As measured, CsI (CsCl type, Pm-3m) has a bulk modulus of 12.6 GPa (286 K, adiabatic, from single-crystal constants, ultrasonic pulse). Calculations on CsI in No. 225 with PBEsol yield a bulk modulus B of 10 GPa.